DFT results

We ran DFT-PBEsol on ordered K0.75Rb0.25Cl2F (space group I4/mmm, No. 139) and found that its formation energy referenced to the P4/mmm phases of RbCl2F and KCl2F is 1.194 meV atom⁻¹.